Simulation summary

Q: What does DFT (PBEsol) give for the (11-20) surface of theta-TaN [P-6m2] (7.3 Å film)?
A: The density of states within about 0.2 eV of the Fermi level is 0.538 states/eV per atom.

Task: estimate the HISS result for the (001) surface of orthorhombic SbScV [#62] (12.6 Å thick layer).
Answer: density of states within about 0.2 eV of the Fermi level 0.427 states/eV per atom

Task: estimate the DFT (PBEsol) result for a (100)-oriented film of CoNi4Pt2 (thickness ≈ 8 Å, indices referred to the ordered cell, Au substituted for the outermost Pt).
Answer: density of states within about 0.2 eV of the Fermi level 1.495 states/eV per atom, spin polarisation near the Fermi level -73.52 % and largest spin moment on one atom 1.860 μB

Task: estimate the DFT (PBEsol) result for the (101) surface of tetragonal CaCu4Zn2 [#139] (7.8 Å thick layer).
Answer: density of states within about 0.2 eV of the Fermi level 0.431 states/eV per atom